Calculated properties

1. La2RuZn2 (space group C2/m, monoclinic): r²SCAN plasma frequency 2.73 eV, rms Fermi velocity 3.20 ×10⁵ m/s, resistivity times mean free path 23.0 ×10⁻¹⁶ Ω m², lowest plasma frequency 2.18 eV, highest plasma frequency 3.16 eV, resistivity times mean free path along best axis 18.0 ×10⁻¹⁶ Ω m²
2. LaRh2As2 (space group P4/nmm, tetragonal): r²SCAN plasma frequency 3.17 eV, rms Fermi velocity 3.64 ×10⁵ m/s, resistivity times mean free path 19.3 ×10⁻¹⁶ Ω m², lowest plasma frequency 1.84 eV, highest plasma frequency 3.66 eV, resistivity times mean free path along best axis 14.8 ×10⁻¹⁶ Ω m²
3. SrMgAu2Al2 (space group P-3m1, trigonal): r²SCAN plasma frequency 5.54 eV, rms Fermi velocity 9.41 ×10⁵ m/s, resistivity times mean free path 15.6 ×10⁻¹⁶ Ω m², lowest plasma frequency 1.88 eV, highest plasma frequency 6.65 eV, resistivity times mean free path along best axis 11.0 ×10⁻¹⁶ Ω m²
4. AuZn (space group P2/m, monoclinic): r²SCAN plasma frequency 9.10 eV, rms Fermi velocity 14.8 ×10⁵ m/s, resistivity times mean free path 8.98 ×10⁻¹⁶ Ω m², lowest plasma frequency 8.94 eV, highest plasma frequency 9.33 eV, resistivity times mean free path along best axis 8.65 ×10⁻¹⁶ Ω m²
5. CrAu8 (space group I4/mmm, tetragonal): r²SCAN plasma frequency 6.01 eV, rms Fermi velocity 9.06 ×10⁵ m/s, resistivity times mean free path 13.1 ×10⁻¹⁶ Ω m², lowest plasma frequency 5.92 eV, highest plasma frequency 6.18 eV, resistivity times mean free path along best axis 12.8 ×10⁻¹⁶ Ω m²
6. Cu6Au12Ge (space group R-3): r²SCAN plasma frequency 5.09 eV, rms Fermi velocity 7.44 ×10⁵ m/s, resistivity times mean free path 15.0 ×10⁻¹⁶ Ω m², lowest plasma frequency 4.61 eV, highest plasma frequency 5.32 eV, resistivity times mean free path along best axis 13.9 ×10⁻¹⁶ Ω m²
7. Ba3AuIn2 (space group C2/c, monoclinic): r²SCAN plasma frequency 1.72 eV, rms Fermi velocity 2.67 ×10⁵ m/s, resistivity times mean free path 47.6 ×10⁻¹⁶ Ω m², lowest plasma frequency 1.21 eV, highest plasma frequency 2.25 eV, resistivity times mean free path along best axis 29.9 ×10⁻¹⁶ Ω m²
8. CaRhGa5 (space group P4/mmm, tetragonal): r²SCAN plasma frequency 5.14 eV, rms Fermi velocity 8.09 ×10⁵ m/s, resistivity times mean free path 15.9 ×10⁻¹⁶ Ω m², lowest plasma frequency 4.80 eV, highest plasma frequency 5.30 eV, resistivity times mean free path along best axis 14.5 ×10⁻¹⁶ Ω m²
9. ScZr2Ir3 (space group P4/mmm, tetragonal): r²SCAN plasma frequency 6.03 eV, rms Fermi velocity 6.39 ×10⁵ m/s, resistivity times mean free path 8.95 ×10⁻¹⁶ Ω m², lowest plasma frequency 3.96 eV, highest plasma frequency 6.83 eV, resistivity times mean free path along best axis 6.96 ×10⁻¹⁶ Ω m²
10. Co3PdPt4 (space group Cmmm, orthorhombic): r²SCAN plasma frequency 5.47 eV, rms Fermi velocity 5.04 ×10⁵ m/s, resistivity times mean free path 10.2 ×10⁻¹⁶ Ω m², lowest plasma frequency 4.92 eV, highest plasma frequency 5.84 eV, resistivity times mean free path along best axis 9.25 ×10⁻¹⁶ Ω m²
11. CaMgCu4 (space group F-43m, cubic): r²SCAN plasma frequency 5.76 eV, rms Fermi velocity 6.05 ×10⁵ m/s, resistivity times mean free path 9.81 ×10⁻¹⁶ Ω m²
12. Mg14ZrCu (space group P-6m2, hexagonal): r²SCAN plasma frequency 4.01 eV, rms Fermi velocity 5.92 ×10⁵ m/s, resistivity times mean free path 19.7 ×10⁻¹⁶ Ω m², lowest plasma frequency 2.99 eV, highest plasma frequency 4.43 eV, resistivity times mean free path along best axis 16.9 ×10⁻¹⁶ Ω m²